Simulation summary

| Formula | Space group | Case | Functional | Remark | Result |
|---|---|---|---|---|---|
| tetragonal TiCo3 | I4/mmm | - | r²SCAN+SOC | doubtful | DOS within ~0.2 eV of E_F 0.837 states/eV per atom; maximum local spin moment 1.562 Bohr magnetons; largest single-atom μ_orb (magnitude) 0.065 Bohr magnetons |
| trigonal Zr2TiCN2 | P3m1 | - | DFT-PBEsol | - | DOS within ~0.2 eV of E_F 0.322 states/eV per atom |
| tetragonal Ti2Cr2N3 | I4/mmm | - | DFT (LDA) | - | DOS within ~0.2 eV of E_F 0.605 states/eV per atom |
| monoclinic TiSb3P | Pm | +3% uniaxial strain along [010] | r²SCAN+SOC | - | DOS within ~0.2 eV of E_F 0.648 states/eV per atom |
| monoclinic Mn3Pt7 | C2/m | -2% uniaxial strain along [010] | DFT (r2SCAN) | - | DOS within ~0.2 eV of E_F 0.706 states/eV per atom; degree of spin polarisation around E_F 13.32 %; maximum local spin moment 4.087 Bohr magnetons; E(ε) − E(0) 2.829 meV atom⁻¹; σ_uniaxial (tensile > 0) -2.784 GPa |
| rhombohedral Hf3NbC2N2 | R3m | - | r²SCAN+D3(BJ)+SOC | - | DOS within ~0.2 eV of E_F 0.271 states/eV per atom |
| B19 TiPt | Pmma | +2% biaxial strain in the (100) plane | LAK | - | DOS within ~0.2 eV of E_F 0.875 states/eV per atom; mean carrier speed at the Fermi energy 3.203 10⁵ m/s |
| monoclinic HfAu4Hg | C2/m | - | GAM | - | DOS within ~0.2 eV of E_F 0.378 states/eV per atom |
| orthorhombic MoWCo4Ni2 | Cmmm | +2.4% biaxial strain in the (010) plane | DFT-PBEsol | - | DOS within ~0.2 eV of E_F 1.219 states/eV per atom; E(ε) − E(0) 13.50 meV atom⁻¹; average in-plane stress (σ_xx + σ_yy)/2 (tensile > 0) 7.349 GPa |
| tetragonal Fe3GaZn2 | P4/mmm | - | DFT (LDA) | doubtful: it relaxed to a cell whose proportions differ from the given one's by over 8% | DOS within ~0.2 eV of E_F 0.986 states/eV per atom; degree of spin polarisation around E_F -74.17 %; VRH shear modulus G 66.33 GPa; Young's modulus (Voigt–Reuss–Hill average) 178.9 GPa; single-crystal elastic constant C11 219.6 GPa; single-crystal elastic constant C12 184.5 GPa |
| hexagonal Ti5Nb | P6/mmm | - | MS0 | - | DOS within ~0.2 eV of E_F 1.053 states/eV per atom |
| Hf3Te4 | R-3m | - | rev-vdW-DF2 | - | DOS within ~0.2 eV of E_F 0.886 states/eV per atom |
| cubic Sc3Tl | Pm-3m | - | vdW-DF-cx | - | DOS within ~0.2 eV of E_F 1.989 states/eV per atom; mean carrier speed at the Fermi energy 1.548 10⁵ m/s; VRH shear modulus G 30.68 GPa; Young's modulus (Voigt–Reuss–Hill average) 79.78 GPa; single-crystal elastic constant C11 96.75 GPa; single-crystal elastic constant C12 51.40 GPa |
| CaRhFeAsP | Imm2 | +2.25% shear strain between [010] and [001] | DFT (LDA) | doubtful: it relaxed to a cell whose proportions differ from the given one's by over 8% | DOS within ~0.2 eV of E_F 0.475 states/eV per atom; E(ε) − E(0) 1.610 meV atom⁻¹; tangential stress 1.503 GPa |
| cubic SbTe | Fm-3m | - | DFT (LDA) | - | DOS within ~0.2 eV of E_F 0.665 states/eV per atom; mean carrier speed at the Fermi energy 13.47 10⁵ m/s |
| tetragonal FePd4Ni4 | I4/mmm | -1.5% biaxial strain in the (110) plane | BEEF-vdW | - | DOS within ~0.2 eV of E_F 1.021 states/eV per atom; degree of spin polarisation around E_F -71.71 %; maximum local spin moment 3.133 Bohr magnetons |
| tetragonal Ta5Pd2 | I4/mmm | +3.6% uniaxial strain along [100], other dimensions held | DFT (r2SCAN) | - | DOS within ~0.2 eV of E_F 0.856 states/eV per atom; σ_uniaxial (tensile > 0) 9.147 GPa |
| tetragonal RhPt8 | I4/mmm | -0.75% uniaxial strain along [001] | vdW-DF-cx | - | DOS within ~0.2 eV of E_F 1.898 states/eV per atom |
| tetragonal Sc2Cu2Ga | P4/mbm | +2.4% uniaxial strain along [110] | MS0 | doubtful | DOS within ~0.2 eV of E_F 0.662 states/eV per atom |
| tetragonal Cd2OSe | P4/nmm | on the lattice of Ca2OSe | DFT (LDA) | - | DOS within ~0.2 eV of E_F 0.180 states/eV per atom |
| Ta4N5 | I4/m | -4.5% uniaxial strain along [100] | DFT-PBEsol | - | DOS within ~0.2 eV of E_F 0.177 states/eV per atom; E(ε) − E(0) 41.59 meV atom⁻¹; σ_uniaxial (tensile > 0) -27.34 GPa |
| tetragonal V2Fe2PtNi3 | I4mm | on the lattice of Mn2Fe2PtNi3 | DFT (LDA) | - | DOS within ~0.2 eV of E_F 0.886 states/eV per atom; degree of spin polarisation around E_F -2.56 %; maximum local spin moment 2.261 Bohr magnetons |
| Pt5CdSi | P4/mmm | - | optB88-vdW | - | DOS within ~0.2 eV of E_F 0.637 states/eV per atom; VRH shear modulus G 52.32 GPa; Young's modulus (Voigt–Reuss–Hill average) 143.7 GPa; single-crystal elastic constant C11 241.5 GPa; single-crystal elastic constant C12 191.0 GPa; single-crystal elastic constant C13 148.0 GPa |
| orthorhombic Mg5Zn | Amm2 | +2% biaxial strain in the (100) plane | DFT (LDA) | - | DOS within ~0.2 eV of E_F 0.354 states/eV per atom |
| rhombohedral PtTe | R-3m | +1.5% shear strain between [11-20] and [1-100] | rev-vdW-DF2 | - | DOS within ~0.2 eV of E_F 0.482 states/eV per atom; mean carrier speed at the Fermi energy 7.879 10⁵ m/s; E(ε) − E(0) 0.603 meV atom⁻¹; tangential stress 0.549 GPa |
| trigonal NbPt2SSe5 | P3m1 | at 3 GPa | HSE06+D3(BJ) | - | DOS within ~0.2 eV of E_F 0.215 states/eV per atom |
| rhombohedral AgCO3 | R-3c | +2% biaxial strain in the (0001) plane | DFT-PBEsol | - | DOS within ~0.2 eV of E_F 0.485 states/eV per atom; E(ε) − E(0) 3.364 meV atom⁻¹; average in-plane stress (σ_xx + σ_yy)/2 (tensile > 0) 2.578 GPa |
| SnTiMoS6 | P3m1 | - | OFR2 | - | DOS within ~0.2 eV of E_F 0.233 states/eV per atom |
| monoclinic HgInAs | C2/m | on the lattice of HgInSb | DFT-PBEsol | - | DOS within ~0.2 eV of E_F 0.445 states/eV per atom |
| hexagonal HfSi2 | P6_222 | on the lattice of TiSi2 | r²SCAN-L | - | DOS within ~0.2 eV of E_F 0.308 states/eV per atom |
| rhombohedral In2Li2SrP2 | R-3m | - | rMS-RPBEl | - | DOS within ~0.2 eV of E_F 0.148 states/eV per atom |
| Cr3Co | Pm-3n | on the lattice of Cr3Pd | DFT-PBEsol | - | DOS within ~0.2 eV of E_F 1.351 states/eV per atom; degree of spin polarisation around E_F -13.91 %; maximum local spin moment 0.992 Bohr magnetons |